Computed values

Ta-W-Mn compound Ta2WMn in Fm-3m, (1 1 0) face, 8.8 Å thick layer / DFT-LDA / magnetic moment per atom: 0.18 μ_B/atom
CrFePd5Pt in Amm2 / MS-PBEl / magnetic moment per atom: 0.96 μ_B/atom
Fe1 O1 Pd1 Te1 in P4/nmm, (1 0 1) face, 7.0 Å thick layer / GGA-PBEsol / magnetic moment per atom: 0.79 μ_B/atom
NiVO4 in C2/m, (001) surface, 18.0 Å film / r2SCAN meta-GGA / magnetic moment per atom: 0.17 μ_B/atom
corundum-type V2O3 in R-3c / GGA-PBEsol / magnetic moment per atom: 0.43 μ_B/atom
nickel vanadium selenide (NiV2Se4), (010)-oriented film, about 8 Å thick, with sulfur in place of the outermost selenium / GGA-PBEsol / magnetic moment per atom: 0.19 μ_B/atom
Co-Ru-Cu compound CoRuCu10 in Cm / GGA-PBEsol / magnetic moment per atom: 0.16 μ_B/atom
copper nickel oxide (CuNiO2), (100)-oriented film, thickness ≈ 7 Å, indices referred to the ordered cell, Ag substituted for the outermost Cu / GGA-PBEsol / magnetic moment per atom: 0.06 μ_B/atom
barium molybdenum fluoride (BaMoF6) in R-3 / BEEF-vdW / magnetic moment per atom: 0.25 μ_B/atom
MoCo2 in P63/mmc, (10-10) surface, 8.0 Å film / HSE06 hybrid DFT / magnetic moment per atom: 1.27 μ_B/atom
Mn-Fe-Sn compound MnFeSn4 in I422 / HSE06 hybrid DFT / magnetic moment per atom: 0.90 μ_B/atom
Li2TlMnBr6 in P-1 / DFT-LDA / magnetic moment per atom: 0.40 μ_B/atom